Calculated properties

monoclinic NbV3O8 (P2/m) / PET-OMat-S (machine-learned potential) / volume: 11.0 Å³/atom